- ScNiGa<sub>3</sub> (Pm-3m): DFT-r2SCAN atomic volume 17.6 Å^3/atom
- Zr<sub>2</sub>S<sub>3</sub> (C2/m): DFT-r2SCAN atomic volume 20.5 Å^3/atom
- antiperovskite Ce<sub>3</sub>AlN: r2SCAN+rVV10 atomic volume 23.2 Å^3/atom
- Ba<sub>2</sub>BiBrCl<sub>6</sub> (Imm2): r2SCAN+rVV10 atomic volume 28.7 Å^3/atom
- Zr<sub>6</sub>FePb<sub>2</sub> (P-62m): DFT-r2SCAN atomic volume 22.1 Å^3/atom
- Sc<sub>2</sub>PtAu (P4/mmm): DFT-PBEsol atomic volume 18.1 Å^3/atom
- LaInI<sub>4</sub> (C2/m): r2SCAN+rVV10 atomic volume 45.5 Å^3/atom
- BaAlPbH (P3m1): r2SCAN+rVV10 atomic volume 24.8 Å^3/atom